First-principles data

- triclinic sodium lithium tungsten oxide Na₃LiWO₅ (P1̄): HSE06 calculated direct gap Eg^dir 5.05 eV